Calculated properties

Crystal & Symmetry & Case & Method & Remark & E$_{form}$ [eV] \\
\hline
Be2H3BO5 & P1 & neutral Be vacancy (site 1 of 2), 33-atom cell, from the pure elements & LDA & doubtful: it includes the strain energy of another functional's geometry & 10.40 \\
PdTe & R3m, rhombohedral & $\mathrm{V_{Pd}}$[0] center, Te-rich environment, 30 atoms per supercell & PBEsol & - & 0.23 \\
Na$_{2}$AcBiSe$_{4}$ & P2/m, #10 & neutral Na$_\text{Bi}$, relative to the pure elements, supercell of 32 atoms & MACE-MPA-0+D3(BJ) (machine-learned potential) & - & 0.19 \\
ZrTiN2 & P-3m1 & neutral Ti-on-Zr antisite (site 2 of 2), 48-atom cell, from the pure elements & vdW-DF3-opt1 & doubtful: it includes the strain energy of another functional's geometry & 0.21 \\